Calculated properties

- TlAu3Se2 in P21/m: r²SCAN+rVV10 density ρ 10.18 g/cm3, cohesive energy per atom 3.35 eV per atom
- tetragonal Hf7Ge3O20 in I41/a, #88: hybrid DFT (HSE06) density ρ 9.19 g/cm3, ΔE vs. competing phases 20 meV per atom
- tetragonal iron cobalt beryllium silicide (Fe8Co2Be5Si5) in I4/m, #87: DFT (r2SCAN) density ρ 6.41 g/cm3, ΔE vs. competing phases 60 meV per atom, cohesive energy per atom 4.69 eV per atom, N(EF) 0.55 per eV per atom
- hexagonal KMo3Te3F in P63/m, #176: r²SCAN+rVV10 density ρ 6.11 g/cm3, ΔE vs. competing phases 148 meV per atom, cohesive energy per atom 4.22 eV per atom